DFT results

BaCl₆LaNa (space group P3)
functional: hybrid DFT (HSE06)
D_calc: 3.581 g cm⁻³
nearest-neighbor distance averaged over all atoms: 2.948 Å
unit-cell parameter a: 7.724 Å
length of lattice vector c: 4.595 Å
average Cl-site bond length (first coordination sphere): 3.273 Å

Al₃HfIr₃Mg₃Ti₂ (space group Imm2)
functional: LAK
remark: doubtful
CBM effective mass: 0.97 m₀

Cu₄GaSc (space group F-43m)
functional: r²SCAN+rVV10
volume: 13.4 Å^3/atom

Mg2YPd2 (space group I4/mmm)
functional: DFT (r2SCAN)
remark: without LO-TO splitting
top zone-centre optical mode: 341 1/cm

AgPtW (space group P4/nmm), ε_biax = +2.4% in the (001) plane
functional: DFT-PBEsol
volume: 16.0 Å^3/atom

Mg2VTaN4 (space group P2/m)
functional: hybrid DFT (HSE06)
remark: doubtful: it includes the strain energy of another functional's geometry
heat of formation: -1.21 eV atom⁻¹

Al₆As₂PSb₃ (space group P3m1), ε_biax = +1.5% in the (0001) plane
functional: PET-OMat-S (machine-learned potential)
volume: 26.9 Å^3/atom

Al₂InN₃ (space group P-3m1), uniaxial [11-20] strain of -0.8%
functional: DFT (r2SCAN)
unit-cell parameter a: 3.002 Å
length of lattice vector c: 7.460 Å
D_calc: 6.047 g cm⁻³
nearest-neighbor distance averaged over all atoms: 2.086 Å
smallest first-neighbour distance of indium: 2.263 Å
d_max from In to its first coordination shell: 2.272 Å

NaBaAgSnS4 (space group I-4)
functional: DFT-PBEsol
CBM effective mass: 0.29 m₀

Y3Mg2In (space group P4/mmm)
functional: optB88-vdW
computed energy gap: 0.00 eV

O₉Si₄Sr (space group C2)
functional: DFT (r2SCAN)
min. optical phonon freq. at Γ (imag. as negative): 64.93 1/cm
average high-frequency dielectric constant: 2.854
long-wavelength index of refraction (isotropic average): 1.690

AgIrCuAl3 (space group P2/m)
functional: DFT-PBEsol
compression modulus: 123 GPa

Li3H3I2ClBr3 (space group Cm)
functional: DFT-PBEsol
heat of formation: -0.94 eV atom⁻¹

O₄PbZn₂ (space group Cmmm)
functional: SevenNet-0 (machine-learned potential)
remark: without LO-TO splitting
top zone-centre optical mode: 516 1/cm

AlCsH₆NaRb (space group F-43m), ε_biax = -1% in the (001) plane
functional: DFT (r2SCAN)
D_calc: 3.062 g cm⁻³
nearest-neighbor distance averaged over all atoms: 2.083 Å
smallest first-neighbour distance of aluminum: 1.782 Å
d_max from Al to its first coordination shell: 1.784 Å
strain perpendicular to the (001) plane: 0.892 %

InPt₅ (space group P-62m), ε_biax = -1.6% in the (0001) plane
functional: vdW-DF-cx
computed energy gap: 0.00 eV

wolframite indium tantalate (space group P2/c)
functional: G0W0+BSE
binding energy E_bind of the lowest momentum-direct exciton: 0.749 eV
energy of the first bright exciton: 4.964 eV
real part of the complex refractive index at 589 nm with excitonic effects: 2.158

Ge₂La₆SSe₃ (space group C2)
functional: DFT-PBEsol
density of states N(E) averaged over approximately E_F ± 0.4 eV: 0.386 states/eV per atom
polycrystalline shear modulus in the Voigt-Reuss-Hill approximation: 39.40 GPa
isotropic Young's modulus in the Voigt–Reuss–Hill (VRH) scheme: 99.72 GPa
highest phonon frequency at q = 0 for the cell used in the calculation: 220.1 1/cm
E_mix (ref. La₃GeSe₂ and La₃GeS₂, both Immm): 2.769 meV atom⁻¹
isotropic Poisson ratio (VRH): 0.266

AsCoO₄ (space group C2/m), at 4 GPa
functional: evGW0@PBEsol
computed E_g (direct): 2.910 eV

AsHfPZr (space group P6₃mc)
functional: DFT-PBEsol
compression modulus: 143 GPa

CdMgS₃Zn (space group Cm)
functional: hybrid DFT (HSE06)
computed energy gap: 3.11 eV

CuGe₃NiO₈ (space group Cm)
functional: DFT-PBEsol
remark: doubtful: the gap is so narrow that the bands may be inverted
m_h* (harmonic average over directions): 3.749 m₀

YbHgSn (space group P63mc), -1% biaxial strain in the (0001) plane
functional: r²SCAN+SOC
E_strained − E_unstrained: 1.822 meV atom⁻¹
average of the two in-plane principal stresses (tension taken as positive): -1.340 GPa

Na2CaGeCl6 (space group R3)
functional: vdW-DF-C09
remark: without LO-TO splitting
top zone-centre optical mode: 247 1/cm